[HSE06 ΔSCF on r2SCAN+rVV10 geometries] non-crystalline InGaZnO4 carrying 6.9 OH per nm² of surface, surface Zn atom (bonded to 4 O; 2.5 Å below the adsorbate-free surface's top heavy atom) beside the adsorbed product of the step O-H* + AlMe3 → O-AlMe2* + CH4, adsorption density 0.86 nm⁻² (remark: its lab check passed, but had no case like this; one small patch, and a learned potential made the glass; the surface is metastable, as it has a lower form; the product may have lower forms): core-level Zn 2p3/2 binding-energy shift (relative to the substrate's own line) = 0.17 eV
[HSE06 ΔSCF on r2SCAN+rVV10 geometries] hydroxyl-covered wurtzite-type ZnO(0001) bearing 5.6 bridge-bonded OH groups per square nanometer, surface Zn atom (bonded to 3 O, and to N of the adsorbate; 1.1 Å below the adsorbate-free surface's top heavy atom) beside the adsorbed product of the step O-H* + Zr(NMe2)4 → O-Zr(NMe2)3* + HNMe2, adsorption density 0.92 nm⁻² (remark: its lab check passed, but had no case like this; the slab has an unscreened polarization field; the slab's own field lowers the top's lines by roughly 0.2 eV against the substrate's; the product may have lower forms): core-level Zn 2p3/2 binding-energy shift (relative to the substrate's own line) = 0.21 eV